Task: estimate the a hydrogen-like model (on r²SCAN's band mass) result for Mg at the Sc position in ScRhO3 in No. 155 (remark: a hydrogen-like estimate).
Answer: acceptor level position above Ev 0.13 eV and deepest defect transition level, from the nearer of the VBM and CBM 0.13 eV

Task: estimate the r2SCAN result for an interstitial Ag atom in Hg2In8SnSe3S13 in No. 160 (remark: may include the filling of a band).
Answer: Ag–host binding energy for a single guest atom 0.17 eV

Q: What does r2SCAN give for Cu3AuSn in No. 198?
A: The volume per atom is 15.7 A^3/atom.

Task: estimate the r²SCAN+rVV10 result for Cs2Hf4Ti3C14Te6Se6 in No. 143.
Answer: net magnetization 0.00 μ_B/atom